Task: estimate the HSE06 result for Er5B2O6F9 (space group C2/c) (remark: 4f levels left out).
Answer: computed E_g (direct) 8.08 eV